First-principles data

BaGaSiH (space group P-3m1, #164) by r²SCAN → theoretical density 4.69 g/cm^3, crystal binding energy relative to isolated atoms 3.49 eV/atom
SmCrO3 (space group Imma, #74) by PBE (remark: 4f moments left out) → largest atom-resolved magnetic moment 2.24 μ_B, net magnetization 0.00 T, FM stabilisation energy against the most favourable competing order -77.4 meV per magnetic atom